Crystal & Case & Functional & Remark & Result \\
\hline
polar o-phase (Pca21) Hf$_{0.5}$Zr$_{0.5}$O$_{2}$ (001) layer between two grounded Si-terminated CoSi$_{2}$ (001) contacts & 8 cation planes thick, ordered alloy, fluorite-type CoSi2 strained to fit the film, abrupt single-domain model, polarization counted from cubic fluorite, with 1/2 O removed for each outermost cation at its top interface, polarized away from the top interface & PBEsol on r2SCAN+rVV10 geometries & not checked against measurements; the electrode is strained by up to 5.1% & out-of-plane electric field E$_{z}$ inside the film (negative if antiparallel to P) -0.7 MV/cm \\
(001)-oriented polar orthorhombic Hf$_{0.5}$Zr$_{0.5}$O$_{2}$ (space group Pca2_1) between short-circuited nitrogen-terminated TiN(111) electrodes & 8 cation planes thick, ordered alloy, rock-salt TiN strained to fit the film, abrupt single-domain model, polarization counted from cubic fluorite, with 1 O added for each outermost cation at its top interface, polarized away from the top interface & RPBE on r2SCAN+rVV10 geometries & not checked against measurements; an electrode reconstructed; sensitive to spin & out-of-plane electric field E$_{z}$ inside the film (negative if antiparallel to P) 3.2 MV/cm \\
a shorted capacitor of monoclinic (P21/c) HfO2 (001) between O-ended RuO2(100) electrodes & 8 cation planes thick, clamped to the polar phase's lattice, twofold axis a along the polar phase's long axis, rutile RuO2 strained to fit the film, single domain & LDA on r2SCAN+rVV10 geometries & not checked against measurements; an electrode reconstructed; an interface reacted & out-of-plane E-field magnitude inside the film 0.0 MV/cm \\
short-circuited Ir(110)/ZrO$_{2}$(100)/Ir(110) capacitor with a tetragonal (P42/nmc) film & 8 cation planes, film clamped to the polar phase's lattice, pseudocubic indices, fourfold axis in-plane along the polar phase's long axis, fcc Ir strained to the film, abrupt single-domain model & r2SCAN+rVV10 & not checked against measurements & out-of-plane E-field magnitude inside the film 0.4 MV/cm \\
wurtzite-structured AlN(0001) thin film with ruthenium (0001) top and bottom electrodes shorted together & 8 cation planes thick, hcp Ru strained to fit the film, abrupt single-domain model, with 1/3 N added for each outermost cation at its top interface, polarized away from the top interface & PBEsol on r2SCAN+rVV10 geometries & not checked against measurements & out-of-plane electric field E$_{z}$ inside the film (negative if antiparallel to P) 3.9 MV/cm \\
(001)-oriented polar orthorhombic Hf$_{0.5}$Zr$_{0.5}$O$_{2}$ film (space group Pca2_1) between two short-circuited TaC(110) electrodes & cation-ordered monodomain film of 8 cation layers, rocksalt TaC electrodes strained to the film lattice, sharp interfaces, P relative to cubic fluorite & LDA on r2SCAN+rVV10 geometries & not checked against measurements & out-of-plane electric field E$_{z}$ inside the film (negative if antiparallel to P) -6.3 MV/cm \\
Pt(111)/w-Al$_{0.67}$Sc$_{0.33}$N(0001)/Pt(111) capacitor in short circuit & 8 cation planes, ordered alloy with zigzag chains of the minority cation, fcc Pt strained to the film, abrupt single-domain model, first metal plane of the top electrode replaced by Ta, polarization pointing away from the top interface & LDA on r2SCAN+rVV10 geometries & not checked against measurements; an electrode reconstructed & out-of-plane electric field E$_{z}$ inside the film (negative if antiparallel to P) 7.6 MV/cm \\
(0001)-oriented wurtzite Al$_{0.67}$Sc$_{0.33}$N between short-circuited titanium-terminated TiN(111) electrodes & 8 cation planes thick, ordered alloy with zigzag chains of the rarer cation, rock-salt TiN strained to fit the film, single domain, with Ga in place of all the outermost cations at its top interface, polarized toward the top interface & r2SCAN+rVV10 & not checked against measurements; the electrode is strained by up to 5.6%; an interface reacted & out-of-plane electric field E$_{z}$ inside the film (negative if antiparallel to P) 0.6 MV/cm \\
slab of Pca2_1 Hf$_{0.5}$Zr$_{0.5}$O$_{2}$(111) in contact on both sides with the (111) surface of short-circuited rhodium electrodes & 6 cation planes thick, ordered alloy, fcc Rh strained to fit the film, abrupt single-domain model, polarization counted from cubic fluorite, with 1/2 O removed and 1/2 N added for each outermost cation at its top interface, polarized toward the top interface & TASK on r2SCAN+rVV10 geometries & not checked against measurements & out-of-plane electric field E$_{z}$ inside the film (negative if antiparallel to P) -2.1 MV/cm \\
metal-ferroelectric-metal stack of (001)-oriented P4mm PbZr$_{0.5}$Ti$_{0.5}$O$_{3}$ and Au(001) electrodes at zero bias & 17 cation planes thick, ending in PbO, ordered alloy, fcc Au strained to fit the film, abrupt single-domain model & r2SCAN+rVV10 & not checked against measurements & out-of-plane electric field E$_{z}$ inside the film (negative if antiparallel to P) -3.5 MV/cm \\
(0001)-oriented wurtzite Ga$_{0.67}$Sc$_{0.33}$N between short-circuited ruthenium-terminated RuAl(001) electrodes & 8 cation planes thick, ordered alloy with zigzag chains of the rarer cation, CsCl-type RuAl strained to fit the film, single domain & LDA on r2SCAN+rVV10 geometries & not checked against measurements; an interface reacted & out-of-plane electric field E$_{z}$ inside the film (negative if antiparallel to P) -2.9 MV/cm \\
shorted VN/PbZr$_{0.5}$Ti$_{0.5}$O$_{3}$/VN ferroelectric capacitor (tetragonal P4mm film, all layers (001)-oriented) & 17 cation planes thick, ending in PbO, ordered alloy, rock-salt VN strained to fit the film, abrupt single-domain model & LDA on r2SCAN+rVV10 geometries & not checked against measurements; carriers spilled into the film in r2SCAN+rVV10, so barriers and fields reflect a pinned band edge, not the interface & out-of-plane electric field E$_{z}$ inside the film (negative if antiparallel to P) 1.5 MV/cm \\
ferroelectric o-phase (Pca21) Hf$_{0.5}$Zr$_{0.5}$O$_{2}$ (001) layer between two grounded Mo (110) contacts & single-domain ordered alloy film of 8 cation planes, atomically sharp contacts to bcc molybdenum strained to match it, P with respect to cubic fluorite, 1/2 additional oxygen per outermost cation at the upper contact, polarized toward the lower contact & LDA on r2SCAN+rVV10 geometries & not checked against measurements & out-of-plane electric field E$_{z}$ inside the film (negative if antiparallel to P) 0.7 MV/cm \\
(001)-oriented polar orthorhombic Hf$_{0.5}$Zr$_{0.5}$O$_{2}$ (space group Pca2_1) between short-circuited carbon-terminated TiC(111) electrodes & 8 cation planes thick, ordered alloy, rock-salt TiC strained to fit the film, single domain, polarization counted from cubic fluorite & PBEsol on r2SCAN+rVV10 geometries & not checked against measurements; an electrode reconstructed; an interface reacted & out-of-plane electric field E$_{z}$ inside the film (negative if antiparallel to P) 2.7 MV/cm \\
wurtzite-structured Al$_{0.86}$Sc$_{0.14}$N(0001) thin film with cobalt (0001) top and bottom electrodes shorted together & film thickness 8 cation layers, ordered zigzag chains of the minor cation, hcp Co constrained to the film's in-plane lattice, abrupt junctions, one domain & r2SCAN+rVV10 & not checked against measurements; an electrode reconstructed & out-of-plane electric field E$_{z}$ inside the film (negative if antiparallel to P) 1.1 MV/cm \\
slab of Pca2_1 Hf$_{0.5}$Zr$_{0.5}$O$_{2}$(001) in contact on both sides with the (001) surface of short-circuited nickel electrodes & 8 cation layers, ordered cation arrangement, fcc nickel pseudomorphic to the film, single ferroelectric domain, abrupt junctions, P relative to centrosymmetric cubic fluorite & RPBE on r2SCAN+rVV10 geometries & not checked against measurements & out-of-plane electric field E$_{z}$ inside the film (negative if antiparallel to P) 2.6 MV/cm \\
a shorted capacitor of tetragonal (P4mm) PbTiO3 (001) between Ru(0001) electrodes & 11 cation planes thick, ending in TiO2, hcp Ru strained to fit the film, abrupt single-domain model & r2SCAN+rVV10 & not checked against measurements; a band edge is near the Fermi level in r2SCAN+rVV10, so carriers may spill into the film & out-of-plane electric field E$_{z}$ inside the film (negative if antiparallel to P) -0.9 MV/cm \\
a shorted capacitor of polar (Pca21) Hf0.5Zr0.5O2 (111) between Pt(111) electrodes & 6 cation planes thick, ordered alloy, fcc Pt strained to fit the film, abrupt single-domain model, polarization counted from cubic fluorite, with Y in place of all the outermost cations and 1/2 O removed for each outermost cation at its top interface, polarized toward the top interface & LDA on r2SCAN+rVV10 geometries & not checked against measurements; an electrode reconstructed & out-of-plane electric field E$_{z}$ inside the film (negative if antiparallel to P) 2.1 MV/cm \\
shorted capacitor of tetragonal (P42/nmc) ZrO2 (100) between RuAl(110) electrodes & 8 cation planes thick, clamped to the polar phase's lattice, pseudocubic indices, fourfold axis in the plane along the polar phase's long axis, CsCl-type RuAl strained to fit the film, abrupt single-domain model & RPBE on r2SCAN+rVV10 geometries & not checked against measurements & out-of-plane E-field magnitude inside the film 0.0 MV/cm \\
a shorted capacitor of polar (Pca21) Hf0.5Zr0.5O2 (001) between W(110) electrodes & 8 cation planes thick, ordered alloy, bcc W strained to fit the film, abrupt single-domain model, polarization counted from cubic fluorite, with Mo in place of the metal of the electrode's first plane at its top interface, polarized toward the top interface & PBEsol on r2SCAN+rVV10 geometries & not checked against measurements & out-of-plane electric field E$_{z}$ inside the film (negative if antiparallel to P) 0.6 MV/cm \\
ferroelectric o-phase (Pca21) ZrO$_{2}$ (001) layer between two grounded Nb (110) contacts & t = 8 cation planes, Nb (bcc) strained to film, abrupt, single-domain, P relative to Fm-3m fluorite & RPBE on r2SCAN+rVV10 geometries & not checked against measurements & out-of-plane electric field E$_{z}$ inside the film (negative if antiparallel to P) -1.0 MV/cm \\
shorted capacitor of wurtzite Al$_{0.67}$Sc$_{0.33}$N (0001) on Mo(110) and under W(110) & 8 cation planes thick, ordered alloy with zigzag chains of the rarer cation, bcc Mo and bcc W strained to fit the film, abrupt single-domain model, polarized toward the top interface & LDA on r2SCAN+rVV10 geometries & not checked against measurements & out-of-plane electric field E$_{z}$ inside the film (negative if antiparallel to P) 2.1 MV/cm \\
ferroelectric o-phase (Pca21) ZrO$_{2}$ (001) layer between two grounded W (110) contacts & 8 cation planes thick, bcc W strained to fit the film, abrupt single-domain model, polarization counted from cubic fluorite, with 1/2 O removed for each outermost cation at its top interface, polarized toward the top interface & LDA on r2SCAN+rVV10 geometries & not checked against measurements & out-of-plane electric field E$_{z}$ inside the film (negative if antiparallel to P) -1.0 MV/cm \\
polar o-phase (Pca21) ZrO$_{2}$ (001) layer between two grounded Si-terminated NiSi$_{2}$ (001) contacts & idealized single-domain stack with sharp interfaces, film of 8 cation planes, its in-plane lattice imposed on NiSi$_{2}$ (CaF2 prototype), polarization taken as the change from cubic fluorite & self-consistent HSE06 on r2SCAN+rVV10 geometries & not checked against measurements; the electrode is strained by up to 5.8%; an electrode reconstructed; a hybrid is unreliable in the metal & out-of-plane electric field E$_{z}$ inside the film (negative if antiparallel to P) -1.2 MV/cm \\
(001)-oriented polar orthorhombic Hf$_{0.5}$Zr$_{0.5}$O$_{2}$ (space group Pca2_1) between short-circuited tantalum-terminated TaN(111) electrodes & 8 cation layers thick, ordered alloy, rock-salt TaN strained to match the film, abrupt interfaces, single domain, polarization referenced to cubic fluorite, 1/2 extra O per outermost cation at the top interface, polarization pointing toward that interface & RPBE on r2SCAN+rVV10 geometries & not checked against measurements; an electrode reconstructed & out-of-plane electric field E$_{z}$ inside the film (negative if antiparallel to P) 0.5 MV/cm \\
ferroelectric o-phase (Pca21) Hf$_{0.5}$Zr$_{0.5}$O$_{2}$ (111) layer between two grounded Ru (0001) contacts & 6 cation planes thick, ordered alloy, hcp Ru strained to fit the film, abrupt single-domain model, polarization relative to cubic fluorite, Nb replacing the metal in the top electrode's first plane, P pointing toward the top interface & PBEsol on r2SCAN+rVV10 geometries & not checked against measurements; the film became distorted at an interface & out-of-plane electric field E$_{z}$ inside the film (negative if antiparallel to P) -3.3 MV/cm \\
ferroelectric o-phase (Pca21) HfO$_{2}$ (001) layer between two grounded Mo (110) contacts & 8 cation planes thick, bcc Mo strained to fit the film, abrupt single-domain model, polarization counted from cubic fluorite, with 1/2 O removed for each outermost cation at its top interface, polarized toward the top interface & TASK on r2SCAN+rVV10 geometries & not checked against measurements & out-of-plane electric field E$_{z}$ inside the film (negative if antiparallel to P) -5.1 MV/cm \\
ferroelectric o-phase (Pca21) Hf$_{0.5}$Zr$_{0.5}$O$_{2}$ (001) layer between two grounded Pd (111) contacts & 8 cation layers, ordered cation arrangement, fcc palladium pseudomorphic to the film, single ferroelectric domain, abrupt junctions, P relative to centrosymmetric cubic fluorite & RPBE on r2SCAN+rVV10 geometries & not checked against measurements; the electrode is strained by up to 5.4% & out-of-plane electric field E$_{z}$ inside the film (negative if antiparallel to P) 3.6 MV/cm \\
WZ Al$_{0.86}$Sc$_{0.14}$N(0001) between Mo-terminated MoN(0001) plates with no voltage across them & monodomain layer 8 cation planes thick, lower-fraction cation ordered into zigzag chains, abrupt junctions, MoN (NiAs prototype) strained to be commensurate with the layer & RPBE on r2SCAN+rVV10 geometries & not checked against measurements & out-of-plane electric field E$_{z}$ inside the film (negative if antiparallel to P) 3.3 MV/cm \\